{"formula": "reaction Mo((CH3)3CN)2(N(CH3)2)2* + H* → Mo((CH3)3CN)2(N(CH3)2)* + HN(CH3)2* on Si-terminated Mo5Si3(110)", "xc": "RPBE//rev-vdW-DF2", "remark": "the saddle is only one stage's, and another may be higher; DFT didn't follow the whole path", "activation barrier from the separately adsorbed reactants [eV]": 1.47}
{"formula": "reaction TiCpCl3* + SiI3* → TiCpCl2* + SiClI3* on Si-terminated C49-TiSi2(021) (axes a < c < b)", "xc": "RPBE//rev-vdW-DF2", "remark": "an adsorbed state has a lower form, perhaps behind a barrier; the surface itself rearranges; an adsorbate has partly split; only an estimate, as no saddle converged; further bonds break past the saddle", "activation barrier from the separately adsorbed reactants [eV]": 0.74}
{"formula": "the reaction MoCp(CO)2(NO)* + H* → Mo(CO)2(NO)* + CpH* on Mo(321) precovered with 10.8 H per nm²", "case": "1.67 nm² cell", "xc": "optB88-vdW//rev-vdW-DF2", "remark": "the same calculation in rev-vdW-DF2 missed its lab check on clean surfaces' barriers; an adsorbed state may be short-lived; the layer rearranges into a higher form than its reference, and a lower one may exist; only an estimate, as no saddle converged; further bonds break past the saddle", "activation barrier from the separately adsorbed reactants [eV]": 2.81}
{"formula": "surface reaction CH₂CCH₂(ads) + O(ads) → CH₂CCH(ads) + OH(ads) on Pt(111)", "xc": "rev-vdW-DF2", "remark": "this method missed its lab check", "activation barrier from the separately adsorbed reactants [eV]": 1.29}
{"formula": "reaction HfCp2Cl2* + H* → HfCpCl2* + CpH* on Hf/N-terminated HfN(100)", "xc": "r2SCAN+rVV10//rev-vdW-DF2", "remark": "the same calculation in rev-vdW-DF2 missed its lab check; a lower minimum lies just before the saddle; only an estimate, as no saddle converged", "activation barrier from the separately adsorbed reactants [eV]": 1.11}
{"formula": "the reaction Ir(CH2CHCHCH2)(Cp)* + O* → Ir(CH2CHCHCH)(Cp)* + OH* on Ir(100)", "xc": "optB88-vdW//rev-vdW-DF2", "remark": "the same calculation in rev-vdW-DF2 missed its lab check; the path may rise further; a lower path, on which other bonds change too, may exist; only an estimate, as no saddle converged", "activation barrier from the separately adsorbed reactants [eV]": 0.53}
{"formula": "the reaction NbBr5* + H* → NbBr4* + HBr* on Si-terminated NbSi2(10-12) precovered with 9.8 H per nm²", "case": "1.53 nm² cell", "xc": "RPBE//rev-vdW-DF2", "remark": "the surface itself rearranges; the layer rearranges into a higher form than its reference, and a lower one may exist; it may split as it lands; the barrier may be too high, as the path starts above the reactants' lowest state; the saddle has no imaginary mode on a rigid slab", "activation barrier from the separately adsorbed reactants [eV]": 1.57}
{"formula": "reaction Rh(CH2CHCHCH2)(Cp)* + O* → Rh(cyclo[CCHCHCHCH])(CH2CHCHCH2)* + OH* on Rh(100)", "xc": "r2SCAN+rVV10//rev-vdW-DF2", "remark": "the same calculation in rev-vdW-DF2 missed its lab check; an adsorbate's ring lies on the surface, and has nearly left its metal; a lower path, on which other bonds change too, may exist", "activation barrier from the separately adsorbed reactants [eV]": 1.76}
{"formula": "reaction Ru(dmpd)2* + O* → Ru(CH3C(CH)CHC(CH2)CH3)(dmpd)* + OH* on Ru(0001) precovered with 5.0 O per nm²", "case": "1.59 nm² cell, dmpd: 2,4-dimethylpentadienyl", "xc": "r2SCAN+rVV10//rev-vdW-DF2", "remark": "the same calculation in rev-vdW-DF2 missed its lab check on clean surfaces' barriers", "activation barrier from the separately adsorbed reactants [eV]": 1.24}
{"formula": "the reaction Al(CH3)2ClI* + Cu* → Al(CH3)ClI* + Cu(CH3)* on Al/Cu-terminated θ-CuAl2(101)", "xc": "r2SCAN+rVV10//rev-vdW-DF2", "remark": "the same calculation in rev-vdW-DF2 missed its lab check", "activation barrier from the separately adsorbed reactants [eV]": 1.31}
{"formula": "the reaction SiF* + H* → HF* + Si* on Co/Si-terminated CoSi2(110)", "xc": "r2SCAN+rVV10//rev-vdW-DF2", "remark": "the same calculation in rev-vdW-DF2 missed its lab check", "activation barrier from the separately adsorbed reactants [eV]": 2.59}
{"formula": "reaction Co(EtCp)2* + H* → Co(EtCp)* + EtCpH* on Co(0001)", "case": "EtCpH: 1-ethylcyclopentadiene", "xc": "RPBE//rev-vdW-DF2", "remark": "the path may rise further; an H atom lies under the surface at this top, so a lower path may exist; only an estimate, as no saddle converged", "activation barrier from the separately adsorbed reactants [eV]": 1.70}